[LDA (VWN)] trigonal Pd3AgCuIn (P3m1, trigonal): DOS near EF (about ±0.2 eV) = 0.362 states/eV per atom
[PBE] cubic AuCuZn2 (Fm-3m, cubic), on the lattice of AuAgZn2: DOS near EF (about ±0.2 eV) = 0.262 states/eV per atom, mean carrier speed at the Fermi energy = 13.33 10⁵ m/s, C11 = 67.43 GPa, C12 = 70.72 GPa, C44 = 36.23 GPa
[PBE] PtPdNi2Ge4 (Pm), -1% biaxial strain in the (001) plane: calculated energy band gap = 0.00 eV
[GFN1-xTB (tight binding)] trigonal AgCuCl2 (P3m1, trigonal): lowest zone-centre optic mode frequency (negative when imaginary) = 40.94 1/cm
[LDA] tetragonal ordered AlAs0.5P0.5 (P-4m2, tetragonal), +3% uniaxial strain along [001]: lowest zone-centre optic mode frequency (negative when imaginary) = 117.4 1/cm, average high-frequency dielectric constant = 9.013
[PBEsol] tetragonal Pb2FeTaO6 (P4/mmm, tetragonal), +0.8% biaxial strain in the (001) plane (remark: not the ground state): unit cell dimension a = 3.974 Å, lattice constant c = 7.955 Å, mass density = 9.874 g/cm³, average nearest-neighbour interatomic distance = 2.111 Å, shortest bond length from Pb to its first coordination sphere = 2.630 Å, largest Pb–ligand distance in the first coordination shell = 3.005 Å
[PBEsol] monoclinic LiNiP2O7 (C2, monoclinic), -1.6% biaxial strain in the (100) plane: calculated energy band gap = 0.00 eV
[MACE-MPA-0 (machine-learned potential)] IrAg2CuAl2 (P-4m2): lowest zone-centre optic mode frequency (negative when imaginary) = -42.12 1/cm